Simulation summary

| formula | symmetry | case | functional | remark | result |
|---|---|---|---|---|---|
| TiTaC2 | P2/m, no. 10 | -0.75% [001] uniaxial strain | r²SCAN | - | volume per atom 10.6 Å³ per atom |
| GaAl2PAs2 | I-4m2, no. 119 | under 2 GPa | PBEsol | - | calculated E_g 1.24 eV |
| Ge2SiN4 | Cc, no. 9 | -2% [010] uniaxial strain | PBEsol | without LO-TO splitting | top zone-centre optical mode 899 cm-1 |
| cubic K2SnBr6 | Fm-3m, no. 225 | - | PET-MAD-S 1.6 (machine-learned potential) | without LO-TO splitting | top zone-centre optical mode 216 cm-1 |
| CoCu | Pmm2 | - | MEAM (force field) | - | lowest ω_opt(Γ) (< 0 if imaginary) 93.22 cm-1 |
| CoNi3GeSi3 | Pm, no. 6 | - | GFN1-xTB (tight binding) | doubtful: it relaxed to a cell whose proportions differ from the given one's by over 8% | volume per atom 13.3 Å³ per atom |
| ordered Ga0.5Al0.5As0.5Sb0.5 | R3m, no. 160 | - | PBE | - | polycrystalline shear modulus in the Voigt-Reuss-Hill approximation 34.71 GPa; E_Hill 85.90 GPa; C11 106.8 GPa; C12 31.32 GPa; C13 24.94 GPa |
| ordered Sn0.25Ge0.75O2 | Immm, no. 71 | -0.8% [010] uniaxial strain | HSE06@PBE | - | calculated lowest direct band-gap energy E_dir 3.057 eV |